{"formula": "Si(100)-(2×1), with one H on each dimer atom", "case": "etch step (*Si)2(*SiH)SiH + CF2(g) → (*Si)2SiH-CF2-*SiH (CF2 inserting into the Si-Si dimer bond), 1.18 nm² cell", "xc": "r2SCAN+rVV10", "ZPE correction to E_a (from the adsorbed state) [eV]": 0.03, "change in zero-point energy from the separated reactants to the transition state [eV]": 0.05, "ZPE contribution to the adsorption energy of the unreacted adsorbed state [eV]": 0.03, "reaction ZPE change, ΔZPE_rxn (product minus separated reactants) [eV]": 0.10}